- CH₃-terminated amorphous SiO₂ (4.1 Si-CH₃ nm⁻²), surface O atom (bonded to 2 Si, and to Al of the adsorbate; 1.5 Å below the adsorbate-free surface's top heavy atom) beside intact adsorbed AlMe2Cl, coverage 0.69 × 10¹⁴ cm⁻²: r²SCAN+rVV10 (remark: one small patch, and a learned potential made the glass) shortest O-Si bond distance 1.64 angstrom, largest bond length d(O–Si) 1.68 angstrom, O–Al bond length to the adsorbate 2.05 angstrom